Calculated properties

When interstitial Na (Na_{i}) in quartz (SiO2) (space group P3221) (net magnetization 0 μB (q = +1), 1 μB (q = 0)) is calculated with r2SCAN (remark: one charge is never the lowest (negative U); one vibration describes it poorly; from an extrapolated curve; such values missed their lab check), the HR factor, q = 0, starting at the q = +1 geometry is 110.
We ran r2SCAN on a vacancy of Hf in monoclinic HfO2 (space group P21/c) (net spin 1 μB at charge -1 and 0 μB at charge -2, in a metastable form at charge -2) (remark: one charge is never the lowest (negative U); one vibration describes it poorly; from an extrapolated curve; such values missed their lab check) and found that its HR factor, q = -1, starting at the q = -2 geometry is 60.